Simulation summary

Q: What does v2-sregTM give for a (100)-oriented slab of Sc₂Zn₂Sn (slab thickness of about 10 Å, surface indexed in the ordered cell)?
A: The computed band gap is 0.00 eV.

Task: estimate the r²SCAN result for the (10-10) face of Ti₂Ge (P-62m) (t_film = 11.9 Å).
Answer: work function 3.96 eV

Q: What does r²SCAN+rVV10 give for the Mn_Co defect in Fe₂Co (I4/mmm) (1 of 9 replaced) (remark: doubtful: it includes the strain energy of another functional's geometry)?
A: The substitution energy is 0.97 eV.

Q: What does PBEsol give for the Rh_Co defect in VCoPtPd (I-4m2) (1 of 8 replaced) (remark: doubtful)?
A: The density of states within about 0.4 eV of the Fermi level is 1.037 states/eV per atom, the spin polarisation near the Fermi level is -33.98 %, the net spin moment of the cell is 4.083 μB and the largest spin moment on one atom is 1.131 μB.

Task: estimate the optPBE-vdW result for the (100) face of BaCaSi (Pnma) (t_film = 16.9 Å).
Answer: work function 3.76 eV

Task: estimate the r²SCAN result for the (100) surface of SrPtGa3 (Cmcm) (9.4 Å film).
Answer: work function 3.87 eV

Q: What does PBEsol give for BaPbRhGe₂ (Fmm2)?
A: The elastic Debye temperature is 239.5 K.

Q: What does HSE06 give for the (100) surface of KEuPdO3 (C2/m) (12.6 Å film)?
A: The computed band gap is 1.77 eV.

Task: estimate the PBEsol result for Mg₈SiGe₃ (Pm-3m).
Answer: bulk modulus 54 GPa

Q: What does PET-OMat-S+D3(BJ) (machine-learned potential) give for the Te_Se defect (site 1 of 3) in Hf₂Ti₂S₅Se₃ (Pm) (1 of 6 replaced)?
A: The substitution energy is 0.75 eV.

Task: estimate the MACE-MPA-0 (machine-learned potential) result for Cs₂Li₃I₅ (C2/m).
Answer: shear modulus (Hill average) 5.69 GPa, Young's modulus (Hill average) 14.45 GPa and Poisson's ratio (Hill average) 0.270

Q: What does LDA give for the (001) face of YNi₂Zn₄ (P4₂/mnm) (t_film = 6.0 Å) (remark: doubtful: it includes the strain energy of another functional's geometry)?
A: The surface energy is 2.02 J/m2.